1. cubic Y2O3 in Ia-3, Ni on Y's site, charge -1, spin 1, on the Y site with 6 O at a mean 2.28 Å, about S6 symmetry, nucleus: Y with 6 O at 2.22 to 2.36 Å, 3.97 Å from the atom with the most spin, mean of 6 alike: DD-PBE0 on HSE06 geometries (remark: hardly checked against measurements for such a metal; the isotropic part lacks core polarization) isotropic ⁸⁹Y hyperfine coupling a -0.38 MHz, axial ⁸⁹Y hyperfine coupling b (A∥ = a + 2b) -0.08 MHz
2. baddeleyite-type HfO2, S–Y complex (S(O)–Y(Hf)), charge 0, spin 1/2, on the O site with 3 Hf at a mean 2.08 Å, about C1 symmetry, nucleus: Y with 6 O at 2.16 to 2.32 Å and 1 S at 2.90 Å, part of the defect, 2.9 Å from the atom with the most spin: PBEsol on HSE06 geometries (remark: this charge is never the stable one; the isotropic part lacks core polarization) isotropic ⁸⁹Y hyperfine coupling a -3.79 MHz, axial ⁸⁹Y hyperfine coupling b (A∥ = a + 2b) -1.57 MHz